compound & symmetry & method & result \\
\hline
AgMgPt2O6 & Cmmm & r2SCAN meta-GGA & mean electron mass 3.20 electron masses \\
TiMo & Amm2 & r2SCAN meta-GGA & states at the Fermi level 0.95 per eV per atom \\
Na2SiS3 & P21/c & r2SCAN meta-GGA & distance to the next valence band 0.00 eV \\
Rb$_{3}$PtH$_{5}$ & P4/mbm & r2SCAN meta-GGA & nearest neighbours (Pt–H) 1.65 Å; nearest neighbours (Rb–H) 2.83 Å \\
CeMoN$_{3}$ & Pnma & r2SCAN meta-GGA & electrons per atom (filled shells, N 2p) 3.9; band centre from the Fermi level (filled shells, N 2p) -3.79 eV \\
Pd$_{9}$AgAl$_{2}$ & P4/mmm & r2SCAN meta-GGA & permittivity at 633 nm (ε1) -11; permittivity at 633 nm (ε2) 22 \\
SnTeSe4 & P2/m & r2SCAN+rVV10 & elastic constant (C44) 9.0 GPa; elastic constant (C55) 7.6 GPa; elastic constant (C66) 27.2 GPa; elastic constant (C15) 3.0 GPa; elastic constant (C25) -3.0 GPa; elastic constant (C35) -0.2 GPa \\
PdPt$_{3}$B$_{2}$ & Pm & r2SCAN meta-GGA & nearest neighbours (Pt–B) 2.11 Å; nearest neighbours (Pd–B) 2.20 Å \\
V$_{3}$W$_{3}$B$_{4}$ & Amm2 & r2SCAN meta-GGA & nearest neighbours (B–B) 1.82 Å; nearest neighbours (V–B) 2.30 Å; nearest neighbours (W–B) 2.33 Å \\
Ba3Rh2Au2 & C2/m & r2SCAN meta-GGA & net moment 0.00 μB per atom \\
Zr2Au6Zn & C2/m & r2SCAN meta-GGA & mean Bader basin volume (Zr) 13.0 Å³; mean Bader basin volume (Au) 20.8 Å³; mean Bader basin volume (Zn) 12.7 Å³ \\
RbSnBrCl2 & P21/m & r2SCAN+rVV10 shifted to the HSE06 gap & refractive index at 589 nm (nearly perpendicular to the ab plane) 1.88; refractive index at 589 nm (along b) 1.95; refractive index at 589 nm (at 3° from a) 2.25 \\
Pd$_{7}$Al$_{2}$Sn & I4/mmm & r2SCAN meta-GGA & elastic constant (C11) 202 GPa; elastic constant (C12) 130 GPa; elastic constant (C13) 122 GPa; elastic constant (C33) 211 GPa; elastic constant (C44) 43.9 GPa; elastic constant (C66) 68.8 GPa \\
Ag$_{2}$AuZn$_{2}$ & C2/m & r2SCAN meta-GGA & states at the Fermi level 0.24 per eV per atom \\
FrKSnO$_{3}$ & C2/c & r2SCAN meta-GGA & volume 20.0 Å³ per atom \\
Rb3CeSm3S8 & R-3m & r2SCAN+rVV10 & field gradient Vzz (Rb) -5.53 ×10²¹ V/m²; field gradient's asymmetry (Rb) 0.37; quadrupole coupling size (Rb) 17.8 MHz; highest NQR line (Rb) 9.12 MHz; field gradient Vzz (Ce) 7.40 ×10²¹ V/m²; field gradient's asymmetry (Ce) 0.00 \\